* ZnCoGe (space group P4_2/mmc, No. 131): r2SCAN unscreened Drude plasma energy 5.68 eV, minimum unscreened plasma energy over polarizations 4.34 eV, position of the lowest plasmon resonance 16.54 eV, solar energy absorption of an opaque layer 47 %, visible transmittance T_vis at a film thickness of 10 nm 46 %, width of the hyperbolic frequency range 0.00 eV
* CrTa2B6 (space group P6/mmm, No. 191): r2SCAN unscreened Drude plasma energy 5.65 eV, minimum unscreened plasma energy over polarizations 5.21 eV, −ε′/ε″ (633 nm) 0.33, solar energy absorption of an opaque layer 35 %, visible transmittance T_vis at a film thickness of 10 nm 22 %, width of the hyperbolic frequency range 0.00 eV
* Mn5WV4 (space group P4/mmm, No. 123): r2SCAN unscreened Drude plasma energy 4.15 eV, minimum unscreened plasma energy over polarizations 3.68 eV, position of the lowest plasmon resonance 16.33 eV, solar energy absorption of an opaque layer 44 %, visible transmittance T_vis at a film thickness of 10 nm 24 %, width of the hyperbolic frequency range 0.00 eV
* Al2CuCr (space group P4/mmm, No. 123): r2SCAN unscreened Drude plasma energy 3.69 eV, minimum unscreened plasma energy over polarizations 3.62 eV, position of the lowest plasmon resonance 17.54 eV, solar energy absorption of an opaque layer 46 %, visible transmittance T_vis at a film thickness of 10 nm 24 %, width of the hyperbolic frequency range 0.00 eV
* Au2Ba3P4 (space group C2/m, No. 12): r2SCAN+rVV10 unscreened Drude plasma energy 2.59 eV, minimum unscreened plasma energy over polarizations 1.28 eV, position of the lowest plasmon resonance 11.99 eV, solar energy absorption of an opaque layer 59 %, visible transmittance T_vis at a film thickness of 10 nm 37 %, width of the hyperbolic frequency range 0.00 eV
* Zn2CuPt (space group I4/mmm, No. 139): r2SCAN unscreened Drude plasma energy 7.56 eV, minimum unscreened plasma energy over polarizations 6.71 eV, position of the lowest plasmon resonance 15.19 eV, −ε′/ε″ (633 nm) 1.3, solar energy absorption of an opaque layer 27 %, visible transmittance T_vis at a film thickness of 10 nm 40 %
* Zn3Ni20P6 (space group Fm-3m, No. 225): r2SCAN unscreened Drude plasma energy 1.59 eV, position of the lowest plasmon resonance 20.23 eV, −ε′/ε″ (633 nm) 0.26, solar energy absorption of an opaque layer 42 %, visible transmittance T_vis at a film thickness of 10 nm 29 %, mean interband ε″ (800–2500 nm) 47
* Pd2Au5Zn5 (space group C2/m): r2SCAN unscreened Drude plasma energy 6.87 eV, minimum unscreened plasma energy over polarizations 6.08 eV, −ε′/ε″ (633 nm) 2.3, solar energy absorption of an opaque layer 21 %, visible transmittance T_vis at a film thickness of 10 nm 43 %, width of the hyperbolic frequency range 0.00 eV